Simulation summary

When (Mg, Hf)-codoped w-AlN with Mg on 8.33% and Hf on 8.33% of cation sites ((0001) film at +2% biaxial strain, one quasi-random Al40Mg4Hf4N48 cell) is calculated with r2SCAN+rVV10, the ρ is 3.981 g/cm^3, the effective polar phonon frequency (⊥ c) is 615 cm-1 and the effective IR-active phonon frequency for E ∥ c is 523 cm-1.

We ran r2SCAN-D4//ωB97X-D3(BJ) on the gas-phase ion-pair formation e⁻ + SiH3(CH2tBu) → SiH3⁻ + CH2tBu⁺ (rearranged) + e⁻ (remark: not checked against measurements) and found that its 0 K thermochemical limit for the reaction is 8.48 eV.

When the aqueous cleavage of the Ge-N bond of Ge(OH)3-NHGeH3 (a cluster model of germanium oxynitride) by HF2⁻ (3 further explicit waters, etchant at 1 mol/L, an alternative to the lowest path found, associative path) is calculated with r2SCAN-D4/SMD//B3LYP-D4 (remark: this method missed its lab check), the free energy of activation ΔG_act (25 °C, max. rise from reactants or any prior minimum) is 32.4 kJ/mol.

We ran harmonic transition-state theory on rev-vdW-DF2 on the reaction AlH(N(CH3)2)2* → AlH(N(CH3)2)* + N(CH3)2* on Al-terminated θ-CuAl2(001) (remark: this method missed its lab check on barriers) and found that its lg(k_fwd/s⁻¹) at 200 °C is 8.2, its lg(k_fwd/s⁻¹) at 300 °C is 9.2, its lg(k_fwd/s⁻¹) at 400 °C is 9.9, its log10 of the site-normalized backward rate constant in s⁻¹ at unit coverages, 300 °C is 10.1 and its reactive sticking coefficient at 300 °C (log10) is 0.0.

When a surface Zr atom (bonded to 6 O, and to O of the adsorbate; 1.7 Å below the adsorbate-free surface's top heavy atom) beside reacted acetic acid (split into C2H3O2 (on Zr) and H (on O)) on hydroxylated monoclinic ZrO₂(1̄11) surface (4.5 bridging OH/nm²) (coverage 0.75 per nm²) is calculated with HSE06 ΔSCF on r2SCAN+rVV10 geometries (remark: its lab check passed, but had no case like this; its calibration, in a metal, may not carry over; other products may be lower; less sure for a transition metal in a compound), the Zr 3d5/2 XPS binding energy referred to the vacuum level of the surface before adsorption and calibrated to a single measured peak is 186.28 eV.

We ran HSE06 on H_i close to the Si(001)–Si₃N₄ boundary (7.2 Å into the Si from interface 1, bonded to 2 Si at charge +1, bonded to 1 Si at charge -1) (remark: one site in one model; shallow levels aren't counted) and found that its q(EF = E_VBM), Si is 1 e and its stable charge q with the Fermi energy at the bottom of the Si conduction band is -1 e.

When wurtzite Al₀.₈₃Sc₀.₁₇N doped with 16.7% La on the cation sites (stress-free, one quasi-random Al32Sc8La8N48 cell) is calculated with r2SCAN+rVV10, the effective coordination number of Al is 3.9, the mean bond length at Al sites is 1.920 Å, the effective coordination number of La is 4.0, the mean bond length at La sites is 2.335 Å, the effective coordination number of Sc is 4.0 and the mean bond length at Sc sites is 2.101 Å.

When a metal with a share of the trapped electrons at interstitial H (charge -1; with two electrons trapped on metals) in a-In–Ga–Zn–O with cation ratio In:Ga:Zn = 2:1:2 is calculated with r2SCAN (remark: such values missed their lab check, which had only other elements; a learned potential made the glass; most sites may ionize in a larger cell; some sites aren't minima in HSE06; most sites include a lasting rearrangement of the glass; most sites are probably less stable than at charge +1), the mean magnitude of the ¹¹⁵In quadrupolar coupling constant C_Q over 19 sites where that atom is In is 260 MHz, the minimum magnitude of the ¹¹⁵In quadrupolar coupling constant C_Q over 19 In sites is 143 MHz, the magnitude of the ¹¹⁵In NQCC C_Q, highest of 19 In-occupied sites is 381 MHz, the SD (1σ) of abs(C_Q) for ¹¹⁵In over 19 In sites is 62 MHz, the ¹¹⁵In C_Q magnitude (mean of the 10 sites with 4 O neighbors) is 256 MHz and the ¹¹⁵In C_Q magnitude (mean of the 8 sites with 5 O neighbors) is 261 MHz.

We ran optB88-vdW//rev-vdW-DF2 on the reaction Si(CH3)(N(C(CH3)(NCH3))(CH3))* → SiN(C(CH3)(NCH3))(CH3)* + CH3* on Ru(0001) (remark: the same calculation in rev-vdW-DF2 missed its lab check) and found that its activation energy from the adsorbed reactant is 1.28 eV.

We ran r2SCAN on a (1 1 0)-oriented surface of MgF₂ (magnesium difluoride) (P4₂/mnm, tetragonal) (rutile-type structure, 16.3 Å slab, relaxed in the 1×1 cell, cut between atomic planes 0.69 Å apart, with F outermost on both sides, for the Mg atom 1.39 Å below the outermost atom) and found that its outward displacement from the ideal bulk position is -0.09 Å, its magnitude of the lateral shift from the unrelaxed bulk position is 0.00 Å, its Bader charge is 1.73 e and its d_min(Mg-F) is 1.913 Å.

We ran transition-state theory on r2SCAN-D4//PBE0-D3(BJ) on the gas-phase reaction SiH3Cl + H2O → SiH2Cl(OH) + H2 (remark: not checked against measurements; the barrier from the reactants' complex may be much higher) and found that its log10 of the pseudo-first-order rate coefficient (s⁻¹) at 200 °C under 100 Pa of the co-reactant is -9.7, its log10 of the pseudo-first-order rate coefficient (s⁻¹) at 300 °C under 100 Pa of the co-reactant is -7.4 and its log10 of the pseudo-first-order rate coefficient (s⁻¹) at 400 °C under 100 Pa of the co-reactant is -5.8.

We ran optB88-vdW//r2SCAN+rVV10 on the reaction Mo(CO)6 → Mo(CO)5* + CO at a full inhibitor layer of methanesulfonic acid (bound by MeSO3H + OH* → CH3SO3* + H2O; 3.6 per nm²) on a-Al₂O₃ (7.2 OH/nm²) (1.11 nm² cell) (remark: not checked against measurements; one patch of a glass that a learned potential made; the slab has a lower form) and found that its reaction energy from the separated reactants to the adsorbed products is 1.40 eV and its net reaction energy with reactants and products at infinite separation is 1.58 eV.